We ran PBE+D3(BJ) on the point defect v_{Cd}^{×} (site 3 of 3) in MgCd3Zn2S6 (magnesium cadmium zinc sulfide) [P1] (cell size N_atoms = 24) (remark: doubtful: the moment doesn't fit the electron count, so bands are partly filled on this k-mesh) and found that its total magnetization of the cell is 1.866 Bohr magnetons and its largest atomic spin magnetic moment is 0.409 Bohr magnetons.